A gain peak (mostly the Si-H stretch of SiH bonded to three Si) in the infrared difference spectrum (after less before, reacting groups only, field normal to the surface, 20 cm-1 line width) of the step AsH3(g) → AsH2* + H* (at two bonded surface atoms (bare Si and bare Si)) on Si(110) covered with hydrogen except at the reacting site (simulation cell of 1.3 nm²) was studied in r2SCAN+rVV10 (remark: the product may have lower forms), where its harm. freq. equals 2166 cm-1.